| Crystal | Symmetry | Functional | Result |
|---|---|---|---|
| AuLa2O4 | I4/mmm | DFT (r2SCAN) | O 2p PDOS per atom integrated over occupied states 4.8; barycentre of the filled part of the O 2p band referenced to the Fermi energy -3.21 eV |
| Sr2CeF8 | I-42m | r2SCAN with spin–orbit coupling | valence-band spin-splitting energy 1 meV; CB spin splitting 8 meV |
| C8H6AgN3 | P21/c | r2SCAN+rVV10 | C–H nearest-neighbor distance 1.08 Å; C–N nearest-neighbor distance 1.34 Å; distance between nearest carbon atoms 1.38 Å; Ag–N nearest-neighbor distance 2.14 Å |
| Sc5RuIn4 | P4/mmm | DFT (r2SCAN) | magnetic moment per atom 0.03 μ_B/atom |
| C14H10ClNO2 | Cc | r2SCAN+rVV10 | formation enthalpy -0.15 eV per atom |
| Cu8Zn3 | C2/m | DFT (r2SCAN) | ρλ along the worst axis 8.43 ×10⁻¹⁶ Ω m² |
| HfPdAuGa | F-43m | DFT (r2SCAN) | ε″ (interband, 0.5 eV) 15; ε″ (interband, 0.75 eV) 19; ε″ (interband, 1 eV) 28; ε″ (interband, 1.25 eV) 26; ε″ (interband, 1.5 eV) 30; ε″ (interband, 2 eV) 16 |
| β-Al2O4Sr | P63 | r2SCAN shifted to the HSE06 gap | lowest photon energy with direct absorption coefficient α_dir ≥ 1 μm⁻¹ 6.49 eV; computed absorption onset relative to the band gap 0.66 eV; lowest photon energy with direct absorption coefficient α_dir ≥ 10 μm⁻¹ 7.18 eV; α_direct at λ = 589 nm 0.00 per μm; ideal solar cell efficiency for a 0.5 μm thick absorber with direct absorption only 0.0 % |
| BaGa2MgPt2 | P-3m1 | DFT (r2SCAN) | ω_p 5.43 eV; r.m.s. Fermi speed 7.41 ×10⁵ m/s; ρ_0λ product 13.4 ×10⁻¹⁶ Ω m²; smallest principal plasma frequency 1.81 eV; ω_p,max 6.52 eV; ρ_0λ along the best axis 9.53 ×10⁻¹⁶ Ω m² |
| AlS | C2/m | hybrid DFT (HSE06) | computed direct gap E_g^dir 3.40 eV; computed E_g (with SOC) 2.53 eV |
| Al4Ca3Pd4 | I-43m | DFT (r2SCAN) | optical dielectric constant (real part, 633 nm) -11; imaginary part of the dielectric constant at a wavelength of 633 nm 16 |
| BiNTi3 | Cmcm | DFT (r2SCAN) | average Bader volume of Ti 12.0 Å3; average Bader volume of Bi 31.7 Å3; average Bader volume of N 12.3 Å3 |